Simulation summary

Task: estimate the WC result for the orthorhombic CrCo2 (010) surface (Cmcm, No. 63) (slab thickness = 12.8 Å) (remark: doubtful: it includes the strain energy of another functional's geometry).
Answer: surface energy 3.7 J/m²

Q: What does r2SCAN+rVV10 give for the (010) surface of FeNb2O6 (C2/m) (3.7 Å film)?
A: The surface energy is 0.9 J/m².

Q: What does SevenNet-l3i5 (machine-learned potential) give for the tetragonal Y3Ge2 (100) surface (P4/mbm, No. 127) (slab thickness = 11.3 Å)?
A: The surface energy is 1.0 J/m².

Task: estimate the HISS result for the tetragonal SrCuPtGe2 (100) surface (I-4m2, No. 119) (slab thickness = 6.4 Å) (remark: doubtful: it includes the strain energy of another functional's geometry).
Answer: surface energy 1.0 J/m²

Q: What does r²SCAN give for the (001) surface of HfZrN2 (Pmmn) (16.3 Å film)?
A: The surface energy is 2.1 J/m².

Q: What does GGA-PBEsol give for the monoclinic Ca2ZnNAs (100) surface (P21/m, No. 11) (slab thickness = 19.0 Å)?
A: The surface energy is 0.8 J/m².

Task: estimate the PET-OMat-S (machine-learned potential) result for the rhombohedral RuCoNi2 (11-20) surface (R-3m, No. 166) (slab thickness = 5.1 Å).
Answer: surface energy 2.4 J/m²

Task: estimate the r²SCAN result for the (010) surface of Na2CN2 (C2/m) (9.9 Å film).
Answer: surface energy 0.4 J/m²

Task: estimate the GGA-PBEsol result for the (010) surface of SrPtCuAl5 (Imm2) (18.2 Å film).
Answer: surface energy 1.3 J/m²

Task: estimate the r²SCAN result for the (001) surface of Fe2Pd5 (C2/c) (10.5 Å film) (remark: doubtful: it includes the strain energy of another functional's geometry).
Answer: surface energy 1.8 J/m²

Task: estimate the EAM (force field) result for the hexagonal TiAuAl (11-20) surface (P63/mmc, No. 194) (slab thickness = 8.8 Å).
Answer: surface energy 1.0 J/m²

Q: What does EAM (force field) give for the monoclinic Ag2Al (010) surface (Cm, No. 8) (slab thickness = 5.8 Å)?
A: The surface energy is 1.1 J/m².